First-principles data

DFT-PBEsol gives tetragonal FePdPt2 (space group P4/mmm) (on the lattice of FePdNi2) a net magnetization of 0.92 μ_B/atom. DFT-HSE06 gives monoclinic CdCrO2 (space group P21/m) a net magnetization of 1.00 μ_B/atom. PBE+U gives monoclinic AgBiNi2O4 (space group C2/m) a net magnetization of 0.25 μ_B/atom. DFT-r2SCAN gives hexagonal CoCu (space group P-6m2) (+2.25% biaxial strain in the (10-10) plane, other dimensions held) a net magnetization of 0.90 μ_B/atom. vdW-DF-C09 predicts that tetragonal CoMnNi6 (space group P4/mmm) has a net magnetization of 1.07 μ_B/atom. DFT-r2SCAN gives rhombohedral CoF12Ni3Rb4 (space group R-3m) a net magnetization of 0.15 μ_B/atom. DFT-PBEsol predicts that hexagonal MoN2Ti (space group P-6m2) has a net magnetization of 0.04 μ_B/atom. LDA (VWN) gives rhombohedral AlCo (space group R-3m) (+2% biaxial strain in the (0001) plane) a net magnetization of 0.26 μ_B/atom. DFT-PBEsol predicts that rhombohedral Co8Cu2TaTi (space group R3m) (-3% uniaxial strain along [0001], other dimensions held) (remark: doubtful) has a net magnetization of 0.47 μ_B/atom. DFT-PBEsol gives CoAu3AgCd3 (space group P4mm) (-0.8% uniaxial strain along [001]) a net magnetization of 0.18 μ_B/atom. DFT (LDA) predicts that monoclinic CoNi6Pt7 (space group C2/m) (+1.5% uniaxial strain along [001]) (remark: doubtful) has a net magnetization of 0.47 μ_B/atom. DFT-PBEsol predicts that Mn2Fe2N (space group Cmmm) (-1.5% uniaxial strain along [001]) (remark: doubtful) has a net magnetization of 1.54 μ_B/atom. DFT-PBEsol predicts that rhombohedral Mn3Na2O8V (space group R-3m) (at 2 GPa) has a net magnetization of 0.69 μ_B/atom. HSEsol gives cubic Br6OsRb2 (space group Fm-3m) a net magnetization of 0.22 μ_B/atom. DFT-PBEsol predicts that cubic Co (space group Fm-3m) (-1.5% uniaxial strain along [110], other dimensions held) has a net magnetization of 1.60 μ_B/atom. Measurements on unstrained Co (fcc, Fm-3m) find a saturation moment per atom of 1.7 μB (bulk phase value). DFT-PBEsol predicts that PtNi3 (space group P2/m) has a net magnetization of 0.52 μ_B/atom. Measurements on Ni0.75Pt0.25 (alloy) find a saturation moment per atom of 0.44 μB.